Computed values

Within SCAN+rVV10, Sb_Te (site 1 of 3) in ordered PbSe₀.₃₇₅Te₀.₆₂₅ (space group P2/m) (1 in 10) (remark: doubtful: it includes the strain energy of another functional's geometry) is found to have a ΔE_sub of 1.24 eV.